DFT results

Crystal & Case & Theory & Remark & Result \\
\hline
a shorted capacitor of polar (Pca21) HfO2 (001) between Ti-ended TiN(111) electrodes & 8 cation planes thick, rock-salt TiN strained to fit the film, abrupt single-domain model, polarization counted from cubic fluorite, with 1/2 F added for each outermost cation at its top interface, polarized away from the top interface & RPBE on r2SCAN+rVV10 geometries & not checked against measurements & electron barrier shift ΔΦ$_e$ at the upper interface (nonstoichiometric minus stoichiometric) 0.18 eV \\
shorted FeCAP made of (001)-oriented Pca21 Hf$_{0.5}$Zr$_{0.5}$O$_2$ and (111)-oriented, titanium-terminated TiN electrodes & 8 cation planes thick, ordered alloy, rock-salt TiN strained to fit the film, abrupt single-domain model, polarization counted from cubic fluorite, with Hf in place of all the outermost cations at its top interface, polarized toward the top interface & LDA on r2SCAN+rVV10 geometries & the same calculation in HSE06 missed its lab check & n-type SBH (polarization away from the interface) 0.72 eV; conduction-band offset from the electrode Fermi level (P toward the interface) 0.85 eV; φ$_{Bp}$ at the interface where P points from the electrode into the film 3.29 eV; hole barrier height for polarization directed toward the interface 3.16 eV \\
monoclinic ZrO$_2$, space group P21/c, doped with beryllium (3.12% of cation sites) and containing 1.56% compensating oxygen vacancies & clamped to the polar phase's (111) plane at +2% biaxial strain, in its own lowest orientation, one quasi-random Zr31BeO63 cell & r2SCAN+rVV10 & not checked against measurements & relative energy with respect to the ferroelectric Pca2_1 film -20.3 meV per formula unit \\
fluorinated monoclinic HfO2(001), with 7.6 bridging F per nm², then modified (O replaced by 2 F: 5.7 per nm²) & recoil ejection of F from the surface, kick along the outward normal to the F atom, which has 3 F-Hf bonds to the surface and lies 2.37 Å below the highest atom, 1.06 nm² cell at 0 K & HSE06 on r2SCAN geometries & not checked against measurements & unrelaxed removal energy of neutral F (all atoms fixed) 7.05 eV \\